According to vdW-DF2, the (110) surface of AuZn2Ga (space group P4/mmm) (7.4 Å film) has a surface energy γ of 0.22 J m-2. According to PET-OMat-S (machine-learned potential), a neutral Ga vacancy in Y5Pd4Ga (space group P4/mmm) (40-atom cell, from the pure elements) has an energy of formation of 1.54 eV. At the r2SCAN+rVV10+SOC level, neutral V(Nb) (site 1 of 2) in monoclinic Ta4Nb2TiC7 (space group No. 8) (42-atom supercell, elemental reference states) (remark: doubtful: it includes the strain energy of another functional's geometry) shows an energy of formation of 3.99 eV. At the DD-r2SCANH level, neutral V(Mg) in monoclinic LiMgCl2Br (space group No. 11) (30-site supercell) shows a calculated energy of the lowest unoccupied state relative to the highest occupied state of 3.779 eV.